Crystal & Case & Functional & Remark & Result \\
\hline
reaction Mo(CH2CHCH2)Cp(CO)2* → Mo(cyclo[CCHCHCHCH])(CH2CHCH2)(CO)2* + H* on Mo(111) & - & harmonic transition-state theory on rev-vdW-DF2 & this method missed its lab check on barriers & base-10 logarithm of the forward reaction rate constant in s⁻¹ at 200 °C 9.4; base-10 logarithm of the forward reaction rate constant in s⁻¹ at 300 °C 10.3; base-10 logarithm of the forward reaction rate constant in s⁻¹ at 400 °C 11.0; 300 °C reverse rate constant per site at unit coverages, log10(k/s⁻¹) -0.6; base-10 logarithm of the reactive sticking coefficient at 300 °C 0.0 \\
reaction Ru(C2H5)Cp(CO)2* → RuCp(CO)2* + C2H5* on Ru(0001) precovered with 10.1 O per nm² & 1.59 nm² surface supercell & harmonic transition-state theory on RPBE//rev-vdW-DF2 & may be too fast, as any rise to the separated fragments isn't counted; the reactant is unbound in this method, so this means little & base-10 logarithm of the forward reaction rate constant in s⁻¹ at 200 °C 13.0; base-10 logarithm of the forward reaction rate constant in s⁻¹ at 300 °C 13.1; base-10 logarithm of the forward reaction rate constant in s⁻¹ at 400 °C 13.1 \\